* 4H-silicon carbide, interstitial Ni atom, 4H polytype, charge +1, spin 1/2, about Cs symmetry, nucleus: Si with 4 C at 1.85 to 1.89 Å, 3.74 Å from the atom with the most spin: r²SCAN on HSE06 geometries (remark: the isotropic part lacks core polarization) isotropic ²⁹Si hyperfine coupling a 9.67 MHz, axial ²⁹Si hyperfine coupling b (A∥ = a + 2b) 0.14 MHz
* a 3-atom Au cluster on Ru(0001), with a full layer of H in fcc hollows, unreacted with the surface: r²SCAN+rVV10 (remark: this method missed its lab check) energy of the heaped or upright form less the flat-lying form 0.01 eV
* an isolated pair of neutral P and Ag atoms, lowest electronic state found, relative to the separate atoms: scalar-relativistic ωB97M-V (remark: not checked against measurements) interaction energy (1.2 Å apart) 40.84 eV, interaction energy (1.3 Å apart) 25.83 eV, interaction energy (1.4 Å apart) 16.18 eV, interaction energy (1.5 Å apart) 9.849 eV, interaction energy (1.6 Å apart) 5.641 eV, interaction energy (1.8 Å apart) 0.999 eV
* gaseous GeH3(OtBu)⁻, doublet, anion of: (tert-butoxy)germane: ωB97X-D3(BJ) (remark: the ion is at best metastable) highest Hirshfeld spin population on one lone H on the central Ge 0.18, Hirshfeld spin population on the tert-butoxo ligand 0.25
* polar orthorhombic (Pca21) HfO2 with Ba on 3.12% of the cation sites and compensating vacancies on 1.56% of the O sites, (001) film at -1% biaxial strain, one quasi-random Hf31BaO63 cell, uniform polarization reversal with the polar and spacer layers swapping roles: r²SCAN+rVV10 mean travel of the anions relative to the cations 0.552 Å, effective charge of an anion over its travel -1.98 e
* bare Mo(110) surface, Cl atom (bonded to Si; one of 2 alike) of intact adsorbed Si2Cl6, 0.89 nm⁻² coverage: r²SCAN ΔSCF on r²SCAN+rVV10 geometries (remark: its lab check passed, but had no case like this; at best metastable, as a reacted form is lower; a charge-transfer final state, so the main line may lie higher) core-level Cl 2p3/2 binding energy (from the Fermi level, calibrated to one measured line) 200.61 eV
* Gd/Ta co-substituted Pca2₁ HfO2 (Gd on 6.25% of cation sites, Ta on 6.25% of cation sites), zero external stress, single Hf28Gd2Ta2O64 SQS cell, concerted ferroelectric switching via tetragonal geometry: PBEsol (remark: the same calculation in r2SCAN+rVV10 missed its lab check; real films switch at far lower fields) intrinsic coercive field from the path's steepest slope (forward) 15.5 MV/cm, intrinsic coercive field from the path's steepest slope (backward) 16.2 MV/cm
* bare TiN(100) versus amorphous Si3N4 with 4.3 NH2 and 4.3 NH per nm², initial uptake of MoF6 after the inhibitor butanethiol (100 Pa; a full layer wherever it stays), precursor at 10 Pa: transition-state theory on rev-vdW-DF2//r²SCAN+rVV10 (no better than guessing on published processes) (remark: this method missed its lab check on sticking probabilities; first steps on ideal surfaces, not a film's selectivity; one patch of a glass that a learned potential made; the slab has a lower form; this approach missed its lab check on selectivity; uptake on TiN(100) is rough) log10 of the uptake rate on TiN(100) over that on Si3N4 (250 °C) -14.7